Calculated properties

gas-phase silylation TaH3Cp2 + Si2H6 → TaH2(SiH3)Cp2 + SiH4
functional: ωB97X-D3(BJ)
d(Ta–Si) of the new bond in the first product: 2.58 Å
Mayer bond order (MBO) of the newly formed Ta–Si bond in the first product: 0.92
Ta Hirshfeld charge (first product): 0.25 e
d(Si–H) of the new bond in the second product: 1.48 Å
Mayer bond order of the new Si-H bond in the second product: 0.96
Si Hirshfeld charge (product 2): 0.29 e